| compound | space group | functional | remark | result |
|---|---|---|---|---|
| B2 LuMg | - | r2SCAN | - | small-sphere absorption in water over the 400–700 nm range 21 μm²/μm³; small-sphere absorption in water over the 700–1350 nm range 6.3 μm²/μm³ |
| ScZrAs | P4/nmm | r2SCAN | - | average Bader volume per Sc atom 12.8 Å³; average Bader volume per Zr atom 18.1 Å³; average Bader volume per As atom 29.8 Å³ |
| CaNi3Si2 | C2/m | r2SCAN | - | small-sphere absorption in water over the 400–700 nm range 27 μm²/μm³; small-sphere absorption in water over the 700–1350 nm range 5.3 μm²/μm³ |
| TiAu3Al | Pm-3m | r2SCAN | - | magnetic moment per atom 0.00 μ_B/atom |
| Ni3P2 | C2/m | r2SCAN | metallic, and in good metals electrons carry most of the heat | B/G 2.58; P-wave velocity VP 6.35 km s⁻¹; transverse elastic wave velocity vt 3.21 km s⁻¹; mean sound speed 3.60 km s⁻¹; θ_Debye 472 K; κL,min 1.4 W/(m K) |
| CuFeAsO6 | C2/c | r²SCAN+U | - | conduction-band effective mass 2.40 m₀ |
| ZrCoNiAl | F-43m | r2SCAN | - | elastic constant C11 254 GPa; elastic constant C12 110 GPa; elastic constant C44 103 GPa |
| RbAg5Se3 | P4/nbm | r2SCAN | - | D(EF) 0.055 per eV per atom |
| CaMg2Sn2 | P4/nmm | r2SCAN | - | CIELAB lightness L* 77; CIELAB a* -2; CIE b* -9; chroma in the CIE L*a*b* colour space 9 |
| Zr3Ti4 | P63/m | r2SCAN | - | D(EF) 0.94 per eV per atom |
| LiTl2PuBr6 | P21/c | r²SCAN+U | - | fully spin-polarised energy range at the top of the valence band 0.56 eV; fully spin-polarised energy range at the bottom of the conduction band 1.61 eV |
| NaFe(PO4)F | Pbcn | r²SCAN+U | - | TN 22 K; T_ord (mean field) 80 K; Weiss temperature -64 K; total magnon bandwidth W_mag 8.9 meV; highest magnon speed 2.6 km s⁻¹ |
| Hf2SnB | R-3m | r2SCAN | - | DOS at EF with SOC 0.24 per eV per atom |
| Ca2Au2Pb | P4/mbm | r2SCAN | - | maximum ρλ over the transport axes 20.2 ×10⁻¹⁶ Ω m² |
| YNiSn2 | Immm | r2SCAN | - | average Bader volume per Y atom 17.0 Å³; average Bader volume per Ni atom 17.1 Å³; average Bader volume per Sn atom 26.2 Å³ |
| Ag2ZnAl | Cm | r2SCAN | - | reflection dip wavelength λ_dip 710 nm; minimum reflectance of the dip 64 % |
| Ba2Pt2Zn | Fdd2 | r2SCAN | - | Pt–Zn nearest-neighbor distance 2.61 Å; Ba–Pt nearest-neighbor distance 3.19 Å |
| K3Zn2F9 | P-3m1 | r2SCAN | - | spectral width of the indefinite-permittivity range 0.00 eV; interband ε2 averaged over 800–2500 nm 4.8 |
| Ca2Pt3AgGa4 | P-4m2 | r2SCAN | - | V/N 19.1 Å³ per atom |
| BaSr4Ni | C2/c | r2SCAN | - | enthalpy of formation 0.03 eV atom⁻¹ |
| Cs2AmTe3O12 | R-3m | r2SCAN | - | main component Vzz of the EFG tensor at Cs -2.32 ×10²¹ V/m²; quadrupole asymmetry parameter for cesium 0.00; absolute value of the nuclear quadrupole coupling constant of cesium 0.193 MHz; highest Cs NQR frequency 0.041 MHz; main component Vzz of the EFG tensor at Te -18.2 ×10²¹ V/m²; quadrupole asymmetry parameter for tellurium 0.30 |
| C7H7BrN2O | P21 | r²SCAN+rVV10 | - | elastic constant C46 -2.1 GPa |
| C16H16N2O2Pd | P21/c | r²SCAN+rVV10 | - | number of electrons in occupied 2p states per N atom 3.4; DOS-weighted average of E − E_VBM over occupied N 2p states -5.63 eV; number of electrons in occupied 1s states per H atom 0.7; DOS-weighted average of E − E_VBM over occupied H 1s states -6.28 eV; number of electrons in occupied 4d states per Pd atom 8.6; DOS-weighted average of E − E_VBM over occupied Pd 4d states -2.16 eV |
| Rh3PdPt4 | I4/mmm | r2SCAN | - | V/N 14.7 Å³ per atom |